According to DFT-r2SCAN, the (110) surface of TaNbCo (Fmmm, #69) (6.4 Å thin film) has a surface energy of 2.89 J/m2. At the PET-OMat-S+D3(BJ) (machine-learned potential) level, the (100) surface of KAuBr3 (C2/m, #12) (10.8 Å thin film) shows a surface energy of 0.23 J/m2. According to PET-OMat-S (machine-learned potential), the (001) surface of Ca3RhCu (Pmmn, #59) (19.4 Å thin film) has a surface energy of 0.54 J/m2. At the PET-MAD-S 1.6 (machine-learned potential) level, the (100) surface of TiTa8 (I4/mmm, #139) (4.9 Å thin film) shows a surface energy of 2.79 J/m2. At the DFT-r2SCAN level, the (110) surface of Ta8Nb (I4/mmm, #139) (13.9 Å thin film) shows a surface energy of 2.60 J/m2. According to DFT (LDA), the (100) surface of AlB2N2P (I-4m2, #119) (5.9 Å thin film) (remark: doubtful: it includes the strain energy of another functional's geometry) has a surface energy of 1.35 J/m2. At the HSE12s level, the (101) surface of Ca4La2As3O2 (I4/mmm, #139) (13.3 Å thin film) (remark: doubtful: it includes the strain energy of another functional's geometry) shows a surface energy of 0.79 J/m2. At the DFT-HSE06 level, the (100) surface of Ru2O5 (C2/m, #12) (7.7 Å thin film) (remark: doubtful: it includes the strain energy of another functional's geometry) shows a surface energy of 0.73 J/m2. According to DFT-HSE06, the (11-20) surface of KMnSbI6 (P312) (15.1 Å film) has a surface energy of 0.08 J/m2. At the DFT-PBEsol level, the (10-10) surface of Mg2Ga (P63/mmc, #194) (10.8 Å thin film) shows a surface energy of 0.65 J/m2. According to DFT-r2SCAN, the (010) surface of SbGaS2Te (Cc) (13.9 Å film) (remark: doubtful: it includes the strain energy of another functional's geometry) has a surface energy of 0.11 J/m2. At the DFT-PBEsol level, the (10-10) surface of Zr3Rh2PdAl3 (P-62m, #189) (18.5 Å thin film) shows a surface energy of 2.24 J/m2. According to AM05, the (001) surface of Ti8C2N (C2/m) (4.5 Å film) (remark: doubtful: it includes the strain energy of another functional's geometry) has a surface energy of 2.12 J/m2. At the PET-OMat-S (machine-learned potential) level, the (100) surface of Rb2AgNbSe4 (Fddd, #70) (4.5 Å thin film) shows a surface energy of 0.70 J/m2. At the DFT-HSE06 level, the (11-20) surface of BaSrIrGa (R3m, #160) (6.5 Å thin film) (remark: doubtful: it includes the strain energy of another functional's geometry) shows a surface energy of 0.61 J/m2. At the r2SCAN+SOC level, the (010) surface of ordered InP0.4Sb0.6 (Immm, #71) (5.8 Å thin film) (remark: doubtful: it includes the strain energy of another functional's geometry) shows a surface energy of 0.31 J/m2. According to DFT-r2SCAN, the (010) surface of Y3Au4Ga2 (C2/m, #12) (4.5 Å thin film) has a surface energy of 1.26 J/m2. According to DFT-r2SCAN, the (10-10) surface of Ti3ZnN (P63/mmc) (14.7 Å film) has a surface energy of 2.14 J/m2. At the PET-OMAD-S (machine-learned potential) level, the (101) surface of Ir2AuSi2 (I4/mmm) (10.4 Å film) shows a surface energy of 2.09 J/m2. According to SevenNet-l3i5 (machine-learned potential), the (100) surface of Ni2GaGe2 (Pmmn, #59) (6.0 Å thin film) has a surface energy of 0.66 J/m2. At the DFT-PBEsol level, the (100) surface of BaAg2SnS2Se2 (C2, #5) (12.3 Å thin film) shows a surface energy of 0.28 J/m2. According to DFT-r2SCAN, the (11-20) surface of 2H-YCuO2 (P63/mmc) (5.3 Å film) has a surface energy of 1.20 J/m2. At the DFT-PBEsol level, the (11-20) surface of Sc2AsS (R-3m) (7.5 Å film) shows a surface energy of 1.33 J/m2. According to r2SCAN+rVV10, the (10-10) surface of PdNi5 (P-3m1) (8.8 Å film) has a surface energy of 2.39 J/m2.